First-principles data

near-interface oxygen vacancy in a-HfO2/a-Al2O3, 0.9 Å from interface 1 in a-HfO2, coordinated by 1 Al and 2 Hf / HSE06 (remark: one site in one model; a metastable level; a nearby site is lower; a lower state of another sort isn't counted; this method missed its lab check; includes rebonding) / ε_vert(+1→0) − E_VBM(a-HfO2): 4.54 eV / E_relax after vertical transition (+1 → 0): 1.39 eV / ε_vert(0→+1) − E_VBM(a-HfO2): 1.75 eV / E_relax after vertical transition (0 → +1): 1.40 eV / total mass-weighted displacement, +1/0: 3.7 amu^½ Å